Compound, Symmetry, System, Functional, Remark, Result
Li3TaNb2O9, #8, -, PBEsol, -, calculated band gap E_g 2.72 eV
calcite-type ZnCO3, -, +1.6% biaxial strain in the (0001) plane, GW (G0W0@PBE), -, calculated band gap E_g 6.16 eV
alpha-Ta2C, P-3m1, -1% biaxial strain in the (0001) plane, PBEsol, "doubtful: the k-mesh, or the interpolation on it, may be too coarse", D(E) averaged from about 0.2 eV below to about 0.2 eV above E_F 0.227 states/eV per atom; Fermi velocity averaged over the Fermi surface 3.991 10⁵ m/s
ordered Sc0.5In0.25Al0.25N, #10, "-1.5% biaxial strain in the (001) plane, other dimensions held", LDA, -, elastic strain energy 9.044 meV per atom; mean in-plane stress (negative in compression) -9.039 GPa
CdCu3O4, P3m1, -, r²SCAN, -, net spin moment 0.37 μB/atom
GeZrTi2O8, I-4m2, -, PBEsol, -, electron band mass 1.04 m_0
tetragonal BaFe2As2, -, -1.6% uniaxial strain along [001], PBE, -, "D(E) averaged from about 0.2 eV below to about 0.2 eV above E_F 0.667 states/eV per atom; elastic strain energy 0.799 meV per atom; σ (uniaxial, tension positive) -0.849 GPa"
Hf4AuCu, C2/m, -3% biaxial strain in the (001) plane, PBEsol, -, D(E) averaged from about 0.2 eV below to about 0.2 eV above E_F 0.480 states/eV per atom; elastic strain energy 23.93 meV per atom; mean in-plane stress (negative in compression) -6.862 GPa